{"compound": "Ag3 Au1 C8 K4", "space_group": "No. 69", "method": "DFT-HSE06", "Au–neighbour distance averaged over the 2 closest atoms [Å]": 1.966}
{"compound": "Cs2Rb2AgAuP2", "space_group": "C2", "method": "DFT-HSE06", "Au–neighbour distance averaged over the 2 closest atoms [Å]": 2.407, "Ag–neighbour distance averaged over the 2 closest atoms [Å]": 2.453}
{"compound": "CuAgAu2Ga4O8", "space_group": "C2/m", "method": "DFT-HSE06", "Au–neighbour distance averaged over the 2 closest atoms [Å]": 2.029, "Cu–neighbour distance averaged over the 2 closest atoms [Å]": 1.961}